Computed values

Task: estimate the PBEsol ΔSCF on r2SCAN+rVV10 geometries result for a surface Y atom (bonded to 5 O, and to Cl of the adsorbate; 1.5 Å below the adsorbate-free surface's top heavy atom; one of 3 alike) beside reacted SiMe3Cl (split into C3H9Si (on O) and Cl (on Y)) on hydroxylated cubic bixbyite Y$_{2}$O$_{3}$(111) (3.1 bridging OH/nm²) (at a coverage of 0.52/nm²) (remark: its lab check passed, but had no case like this; its calibration, in a metal, may not carry over; other products may be lower; less sure for a transition metal in a compound).
Answer: core-level Y 3d5/2 binding energy (from the vacuum level of the adsorbate-free surface, calibrated to one measured line) 160.29 eV